Fe2O6W (R3m, #160); r2SCAN; magnetisation with non-collinear order allowed 0.00 T; ΔE = E(FM) − E(lowest order, noncollinear included) 289 meV per magnetic atom
WFe5Si (Amm2); r2SCAN; maximum atomic magnetic moment μ_max 2.69 μB; volume magnetization μ0M 1.49 T; absolute spin polarisation at the Fermi level 13 %; magnetic energy difference ΔE = E_other − EFM (lowest-energy other order) 60.7 meV per magnetic atom
Cd3F2H4O6Pb (P2/m, #10); r2SCAN+rVV10; D_calc 6.39 g/cm³; decomposition energy ΔEd (compound minus competing phases) -5 meV/atom; E_coh 3.64 eV per atom
zircon-type LuO4P (I41/amd, #141); r2SCAN; electronic contribution to the dielectric constant from r2SCAN 3.17
Fe2BP (P21); r2SCAN; cell volume per atom 9.5 Å³/atom
Cu2F8NaSc (P4/mcc, #124); r2SCAN+U; maximum atomic magnetic moment μ_max 0.79 μB; volume magnetization μ0M 0.00 T; magnetic energy difference ΔE = E_other − EFM (lowest-energy other order) -2 meV per magnetic atom
AlB24Ga5Mo12Ta6 (Pmm2, #25); r2SCAN; D_calc 9.62 g/cm³; decomposition energy ΔEd (compound minus competing phases) 24 meV/atom; E_coh 6.40 eV per atom; N(EF) 0.25 per eV per atom
O5V4 (I4/m, #87), element: Li; r2SCAN; average binding energy of interstitial Li 1.43 eV; average Li intercalation voltage 1.43 V; volume increase of the Li-filled structure relative to the unfilled host 3.8 %; energy of the Li-filled structure relative to competing phases 9 meV/atom; maximum lattice strain upon complete lithium intercalation 1.9 %
Cl2CrHO (C2/c, #15); r2SCAN+U; maximum atomic magnetic moment μ_max 2.46 μB; volume magnetization μ0M 0.41 T; magnetic energy difference ΔE = E_other − EFM (lowest-energy other order) 4.9 meV per magnetic atom
CuHfMoS4 (Imma, #74); r2SCAN; compression modulus 93 GPa
Mn2MoF7 (P21); r2SCAN+U; compression modulus 48 GPa
MoAuAsS (R3m); r2SCAN+rVV10; D_calc 9.43 g/cm³; decomposition energy ΔEd (compound minus competing phases) 206 meV/atom; E_coh 4.26 eV per atom
HgIn2Te2 (P-3m1, #164); r2SCAN+rVV10; E_f -0.25 eV per atom
AgFe3Ru3 (P3m1, #156); r2SCAN; maximum atomic magnetic moment μ_max 2.99 μB; volume magnetization μ0M 0.00 T; absolute spin polarisation at the Fermi level 0.00 %; magnetic energy difference ΔE = E_other − EFM (lowest-energy other order) -162 meV per magnetic atom
CoLa12NiSb10Te2 (Pmm2, #25); r2SCAN; maximum atomic magnetic moment μ_max 1.77 μB; volume magnetization μ0M 0.02 T; absolute spin polarisation at the Fermi level 17 %; magnetic energy difference ΔE = E_other − EFM (lowest-energy other order) 6 meV per magnetic atom
NiPd3S (R-3c), (10-10) surface, no spin; r2SCAN; E_vac − EF 4.97 eV